First-principles data

Task: estimate the HISS result for Ga3AlN2P2 (Cmm2).
Answer: calculated bandgap 0.85 eV

Task: estimate the HSE06+D3(BJ) result for Bi₃SbSe₂Te₄ (#160).
Answer: calculated bandgap 0.65 eV

Task: estimate the r²SCAN result for AgInSb (#69) (remark: doubtful: it relaxed to a cell whose proportions differ from the given one's by over 8%).
Answer: formation energy per atom 0.10 eV per atom

Task: estimate the GGA-PBEsol result for ordered LiGaSe₀.₅S₁.₅ (#5).
Answer: K0 45 GPa